* SrPd2Zn3 in P6/mmm: linear response in r²SCAN λep 0.40
* Lu3Au3Sb4 in I-43d, temperature: 300, mass of: Lu, mass: 138.9: Boltzmann equation in r²SCAN, with Lu's mass set to 138.9 average phonon linewidth-to-frequency ratio at room temperature from the r2SCAN Boltzmann transport equation with the mass of one element modified 1.98 %, 4-phonon to total scattering rate ratio τ_4ph⁻¹/τ_tot⁻¹ for heat-carrying modes with one element's mass rescaled (phonon BTE, r2SCAN, 300 K) 6.0 %, κ-weighted median phonon MFP at room temperature with mass substitution on one element (Boltzmann transport, r2SCAN meta-GGA) 31.9 nm